When a N-on-O substitution (NO) in C$_{15}$H$_{10}$CdO$_6$ (P2/c) (4g (0.07, 0.16, 0.97)) is calculated with r²SCAN+rVV10 with HSE06 band edges, the number of unpaired electrons in the 0 charge state is 1 and the number of unpaired electrons in the -1 charge state is 0.00.
We ran r²SCAN+rVV10 with HSE06 band edges on O on N's site in C6H4Ag2N8 (Pna21) (site 4a at 0.15 0.28 0.47) and found that its number of unpaired electrons in the +1 charge state is 0.00, its number of unpaired electrons in the 0 charge state is 1 and its number of unpaired electrons in the -1 charge state is 0.00.